DFT results

* potassium thallium tantalum selenide (K₂TlTaSe₄) (I-42m, no. 121): DFT-r2SCAN (remark: without LO-TO splitting) maximum zone-center phonon frequency (no LO-TO splitting) 271 cm⁻¹